When a germanium dopant on a nitrogen site in ThNAt in P4/nmm (substituted fraction x = 1/8) is calculated with optB88-vdW, the net μ_spin per cell is 0.992 Bohr magnetons and the maximum site-projected spin moment is 0.244 Bohr magnetons.

We ran TASK on Cd substituting for Ga in AgGaP2Se6 in P-31c (1 in 4) and found that its net μ_spin per cell is 0.959 Bohr magnetons and its maximum site-projected spin moment is 0.154 Bohr magnetons.

We ran vdW-DF-C09 on a tungsten dopant on a copper site in delafossite AlCuO2 in R-3m (substituted fraction x = 1/16) (remark: doubtful: the moment doesn't fit the electron count, so bands are partly filled on this k-mesh) and found that its net μ_spin per cell is 3.9 Bohr magnetons and its maximum site-projected spin moment is 2.552 Bohr magnetons.

We ran B3LYP on a rhenium dopant on an antimony site (site 2 of 3) in SbTe in P-3m1 (substituted fraction x = 1/18) (remark: doubtful) and found that its net μ_spin per cell is 0.500 Bohr magnetons and its maximum site-projected spin moment is 0.232 Bohr magnetons.

We ran r2SCAN on a lanthanum dopant on a calcium site in Co5Ca in P6/mmm (substituted fraction x = 1/6) (remark: doubtful) and found that its net μ_spin per cell is 51.38 Bohr magnetons.

When Nb substituting for Zr in Ba2ZrTiO6 in P4mm (1 in 4) is calculated with HSE06 (remark: doubtful), the net μ_spin per cell is 0.250 Bohr magnetons and the maximum site-projected spin moment is 0.082 Bohr magnetons.

When I substituting for Se (site 2 of 4) in HfZrSn2Se8 in P-3m1 (1 in 24) is calculated with rev-vdW-DF2 (remark: doubtful), the net μ_spin per cell is 0.085 Bohr magnetons and the maximum site-projected spin moment is 0.006 Bohr magnetons.

We ran rVV10 on a substitutional manganese impurity in trigonal Se (5.56% Mn-doped) and found that its net μ_spin per cell is 3 Bohr magnetons and its maximum site-projected spin moment is 3.053 Bohr magnetons.